DFT results

compound, space group, functional, CBM effective mass [m_0]
monoclinic Cu4Mg2SiGeS6Se2, "Cm, no. 8", HSE06, 0.28